Calculations on the reaction [C6H6N]* + TiI4 → I* + [C6H6N]TiI3* at a full inhibitor layer of aniline (bound by aniline → C6H6N* + ½ H2; 4.5 per nm²), less one molecule per cell, on pristine (100) surface of TiN (1.78 nm² surface unit cell) with optB88-vdW//r2SCAN+rVV10 (remark: not checked against measurements) yield a saddle-point energy relative to the isolated reactants of -0.02 eV and a ΔE‡ (from the adsorbed state) of 0.82 eV.
With transition-state theory on HSE06-D3(BJ)//r2SCAN+rVV10, we obtain for the reaction O-[C3H9Si]* + ZnEt2 → O-ZnEt* + [C3H9Si]Et (ZnEt2 = diethylzinc) at a full inhibitor layer of (dimethylamino)trimethylsilane (bound by SiMe3(NMe2) + H* → SiC3H9* + C2H7N; 2.5 per nm²), less one molecule per cell, on amorphous HfO2 with 6.7×10¹⁴ OH/cm² (1.19 nm² slab cell, gas phase at 10 Pa) (remark: not checked against measurements; one patch of a glass that a learned potential made; with estimated vibrations) a log10 k_fwd (k_fwd in s⁻¹, adsorbed reactant) at 250 °C of -8.3.